First-principles data

Fe6NiPtN2 (space group Fm-3m) by SCAN (remark: doubtful: it includes the strain energy of another functional's geometry) → E_mix (ref. Fe3PtN and Fe3NiN, both Pm-3m) 1.614 meV per atom